* La dopant on the Hf site at the 180° (010) domain wall in orthorhombic Pca2_1 Hf0.5Zr0.5O2, tetragonal pattern not reversed, polar layers in register, cations ordered plane by plane alternating along c, biaxially strained -1% across the polar axis, charge -1, defect at (0, 0, 0) of the non-polar parent's unit cell, 53 Å² of wall per defect: r2SCAN on r2SCAN+rVV10 geometries (remark: not checked against measurements; uncorrected for its images' field, which can attract the wall) absolute value of the defect energy difference between the two domains 0.001 eV